Simulation summary

Crystal  Case  Method  Remark  Result
tin at the Σ7 twist grain boundary on the (0001) plane of hcp ruthenium  on Ru sites, solute coverage 0.75 atoms/nm²  PBEsol + Landauer transport  the same calculation in r2SCAN missed its lab check on pure metals' clean boundaries; may not be converged  solute-induced increase in specific grain boundary resistance 0.062 fΩ m²; resistance–area product (RA) 0.687 fΩ m²; electron reflection coefficient R (mean) 53.5 %; Landauer conductance per unit area 0.7792 ×10¹⁵ S/m²
Ru-decorated Σ19 (331)[1-10] symmetric tilt GB in face-centred cubic Cu  on Cu sites, solute coverage 0.9 atoms/nm²  PBEsol + Landauer transport  the same calculation in r2SCAN missed its lab check on pure metals' clean boundaries; may not be converged  solute-induced increase in specific grain boundary resistance 0.128 fΩ m²; resistance–area product (RA) 0.380 fΩ m²; electron reflection coefficient R (mean) 30.5 %; Landauer conductance per unit area 0.8036 ×10¹⁵ S/m²
W substituting for Si at the (011) twin boundary in MnP-type NiSi  1.51 solute atoms per nm²  PBEsol + Landauer transport  the same calculation in r2SCAN missed its lab check on pure metals' clean boundaries; the solute changed the boundary's structure; may not be converged  solute-induced increase in specific grain boundary resistance 0.21 fΩ m²; resistance–area product (RA) 1.99 fΩ m²; electron reflection coefficient R (mean) 53.2 %; Landauer conductance per unit area 0.2671 ×10¹⁵ S/m²
Ni replacing Cu at the (211) twin in θ-phase CuAl2  solute coverage of 1.36 nm⁻²  PBEsol + Landauer transport  the same calculation in r2SCAN missed its lab check on pure metals' clean boundaries; may include another fault beside the boundary; may not be converged  solute-induced increase in specific grain boundary resistance 0.010 fΩ m²; resistance–area product (RA) 0.877 fΩ m²; electron reflection coefficient R (mean) 46.4 %; Landauer conductance per unit area 0.5290 ×10¹⁵ S/m²
zinc on the Sc sublattice at the Σ5 (310)[001] symmetric tilt grain boundary in L1₂-ordered Al3Sc  solute coverage of 0.95 nm⁻²  LAK + Landauer transport  the same calculation in r2SCAN missed its lab check on pure metals' clean boundaries; may not be converged  solute-induced increase in specific grain boundary resistance -0.020 fΩ m²; resistance–area product (RA) 1.79 fΩ m²; electron reflection coefficient R (mean) 50.8 %; Landauer conductance per unit area 0.2844 ×10¹⁵ S/m²
substitutional Si on the Al site at the Σ5(210)[001] symmetric tilt grain boundary of CsCl-type NiAl  solute coverage of 5.45 nm⁻²  LAK + Landauer transport  the same calculation in r2SCAN missed its lab check on pure metals' clean boundaries; may not be converged  solute-induced increase in specific grain boundary resistance 0.128 fΩ m²; resistance–area product (RA) 0.979 fΩ m²; electron reflection coefficient R (mean) 49.8 %; Landauer conductance per unit area 0.5089 ×10¹⁵ S/m²
interstitial B at the Σ9 (221)[1-10] symmetric tilt grain boundary in fluorite CoSi2  solute coverage of 0.79 nm⁻²  LAK + Landauer transport  the same calculation in r2SCAN missed its lab check on pure metals' clean boundaries; the solute hardly binds there; the solute's site lies off the boundary plane; may not be converged  solute-induced increase in specific grain boundary resistance 0.040 fΩ m²
Zn at the symmetric Σ11 (113)[1-10] tilt GB in face-centered cubic Al  on Al sites, solute coverage 1.08 atoms/nm²  LAK + Landauer transport  the same calculation in r2SCAN missed its lab check on pure metals' clean boundaries; may not be converged  solute-induced increase in specific grain boundary resistance 0.009 fΩ m²; resistance–area product (RA) 0.370 fΩ m²; electron reflection coefficient R (mean) 34.2 %; Landauer conductance per unit area 0.9263 ×10¹⁵ S/m²
Ag segregated to the Σ3 (112)[1-10] coherent twin STGB in body-centred cubic W  on W sites, solute coverage 1.36 atoms/nm²  PBEsol with spin–orbit coupling + Landauer transport  the same calculation in r2SCAN missed its lab check on pure metals' clean boundaries; the functionals differ widely on the added resistance; may not be converged  solute-induced increase in specific grain boundary resistance 0.090 fΩ m²; resistance–area product (RA) 1.28 fΩ m²; electron reflection coefficient R (mean) 50.0 %; Landauer conductance per unit area 0.3912 ×10¹⁵ S/m²
Ru on the Ti sublattice at the (131) twin in C54 TiSi2  1.37 solute atoms per nm², with a the shortest axis and c the longest  LAK + Landauer transport  the same calculation in r2SCAN missed its lab check on pure metals' clean boundaries; may not be converged  solute-induced increase in specific grain boundary resistance 0.020 fΩ m²; resistance–area product (RA) 1.93 fΩ m²; electron reflection coefficient R (mean) 54.8 %; Landauer conductance per unit area 0.2840 ×10¹⁵ S/m²
S at the Σ5 (001) twist grain boundary in fcc Ir  substituting for Ir, 2.71 solute atoms per nm²  r²SCAN + Landauer transport  this method missed its lab check on pure metals' clean boundaries; the solute changed the boundary's structure; may not be converged  solute-induced increase in specific grain boundary resistance 0.196 fΩ m²; resistance–area product (RA) 0.800 fΩ m²; electron reflection coefficient R (mean) 61.8 %; Landauer conductance per unit area 0.7730 ×10¹⁵ S/m²
Sn at the Σ9 (221)[1-10] symmetric tilt grain boundary in fcc Rh  substituting for Rh, 2.31 solute atoms per nm²  r²SCAN + Landauer transport  this method missed its lab check on pure metals' clean boundaries; may not be converged  solute-induced increase in specific grain boundary resistance 0.108 fΩ m²; resistance–area product (RA) 0.512 fΩ m²; electron reflection coefficient R (mean) 53.6 %; Landauer conductance per unit area 1.046 ×10¹⁵ S/m²
copper at a Σ5 (001) twist boundary in body-centered cubic molybdenum  on Mo sites, solute coverage 2.01 atoms/nm²  LAK + Landauer transport  the same calculation in r2SCAN missed its lab check on pure metals' clean boundaries; may not be converged  solute-induced increase in specific grain boundary resistance -0.030 fΩ m²; resistance–area product (RA) 1.16 fΩ m²; electron reflection coefficient R (mean) 58.2 %; Landauer conductance per unit area 0.5002 ×10¹⁵ S/m²